Simulation summary

* a-In–Ga–Zn–O with cation ratio In:Ga:Zn = 1:3:2, Zn atom (neighbours O at 1.90, 2.09, 2.11 and 2.43 Å; H at 1.67 Å; nearest metal In at 2.94 Å; 1.67 Å from the defect) at an O vacancy holding one H (charge -1; as H on metal; the missing O was bonded to 1 In and 2 Ga; nearest metals Ga at 1.5 Å, Ga at 1.7 Å, In at 2.7 Å, Zn at 3.1 Å and In at 3.5 Å): DFT (r2SCAN) (remark: such values missed their lab check; a learned potential made the glass; metals trap two of the electrons, and in HSE06 such forms are almost never as stable as charge +1) QCC C_Q for Zn-67 -32.6 MHz, electric-field-gradient (EFG) asymmetry η 0.37
* monoclinic ZrO2 (#14), O–H complex (O_i–H_i), charge 0, spin 1/2, about C1 symmetry, nucleus: Zr with 7 O at 2.04 to 2.30 Å, 2.22 Å from the atom with the most spin: r2SCAN on HSE06 geometries (remark: this charge is never the stable one; the isotropic part lacks core polarization; in a test radical the isotropic part was over 25% off the all-electron value) ⁹¹Zr anisotropic hyperfine coupling constant b (A∥ = a + 2b) 0.49 MHz
* wurtzite ZnO (#186), migration of the Mg_Zn–V_Zn pair, path: the lowest for long-range travel within one plane, charge -2: DFT (PBEsol) (remark: not checked against measurements) E_mig 0.98 eV
* the gas-phase reaction MoOF4 + Si(OH)(NH2)3 → MoO(OSi(NH2)3)F3 + HF, second reactant: a molecular model of a silanol on nitride; surface modeled: silicon nitride: ωB97X-V (remark: the new group bends back onto the metal, which a surface may not allow) distance between the newly bonded Mo and O atoms in the first product 1.87 Å, Mayer bond index for the Mo-O bond formed in the first product 0.99, q_Mo (Hirshfeld, product 1) 1.03 e